Q: What does dielectric-dependent range-separated hybrid r2SCAN give for Re substituting for S in free-standing monolayer 2H-MoS2 (remark: a charge is only barely stable)?
A: The q at EF = E_VBM + Eg/2 is 0.00 e, the most positive stable charge state is 1 e and the smallest stable q (signed) is -1 e.

Q: What does dielectric-dependent range-separated hybrid r2SCAN give for substitutional Ge on the Ga site in freestanding GaSe monolayer?
A: The q at EF = E_VBM + Eg/2 is 1 e, the most positive stable charge state is 1 e and the smallest stable q (signed) is -1 e.

Task: estimate the r2SCAN+rVV10 result for Ir substituting for Mo in free-standing monolayer 2H-MoTe2.
Answer: q at EF = E_VBM + Eg/2 0.00 e

Q: What does r2SCAN+rVV10 give for Nb on W's site in free-standing monolayer WS2 (2H) under 2% biaxial tension?
A: The q at EF = E_VBM + Eg/2 is -1 e.

Task: estimate the HSE06 result for the O_Se/V_Se complex (vacancy on the opposite side of the layer) in free-standing monolayer 2H-MoSe2.
Answer: q at EF = E_VBM + Eg/2 0.00 e, most positive stable charge state 0.00 e and smallest stable q (signed) -1 e

Task: estimate the r2SCAN+rVV10 result for vacancy–substitutional complex V_Se–Ti_W in a freestanding 2H-WSe2 sheet.
Answer: q at EF = E_VBM + Eg/2 -1 e

Q: What does HSE06 give for H atom adsorbed on the surface of a freestanding 1T-ZrS2 monolayer?
A: The q at EF = E_VBM + Eg/2 is 1 e, the most positive stable charge state is 1 e and the smallest stable q (signed) is 0.00 e.

Q: What does r2SCAN+rVV10 give for Ta on B's site in free-standing monolayer h-BN?
A: The q at EF = E_VBM + Eg/2 is 0.00 e.

Q: What does HSE06 give for fluorine ad-atom on a free-standing GaS sheet one layer thick?
A: The q at EF = E_VBM + Eg/2 is 0.00 e, the most positive stable charge state is 1 e and the smallest stable q (signed) is -1 e.

Q: What does HSE06 give for CH_Se in free-standing monolayer 1T-PtSe2 (remark: a charge is only barely stable)?
A: The q at EF = E_VBM + Eg/2 is -1 e, the most positive stable charge state is 1 e and the smallest stable q (signed) is -1 e.

Q: What does dielectric-dependent range-separated hybrid r2SCAN give for Mg_Sn in free-standing monolayer 1T-SnS2?
A: The q at EF = E_VBM + Eg/2 is 0.00 e, the most positive stable charge state is 1 e and the smallest stable q (signed) is -2 e.

Task: estimate the dielectric-dependent range-separated hybrid r2SCAN result for substitutional Cl on the Te site in freestanding GaTe monolayer.
Answer: q at EF = E_VBM + Eg/2 1 e, most positive stable charge state 1 e and smallest stable q (signed) -1 e

Task: estimate the r2SCAN+rVV10 result for the H adatom on freestanding 1L β-arsenene.
Answer: q at EF = E_VBM + Eg/2 0.00 e

Task: estimate the HSE06 result for Ge on Sn's site in free-standing monolayer 1T-SnSe2 (remark: a further charge may be stable).
Answer: q at EF = E_VBM + Eg/2 0.00 e, most positive stable charge state 2 e and smallest stable q (signed) 0.00 e

Task: estimate the r2SCAN+rVV10 result for Sn on In's site in free-standing monolayer InSe.
Answer: q at EF = E_VBM + Eg/2 1 e

Q: What does rev-vdW-DF2 give for In atom adsorbed on the surface of a freestanding 1T-HfS2 monolayer?
A: The q at EF = E_VBM + Eg/2 is 1 e.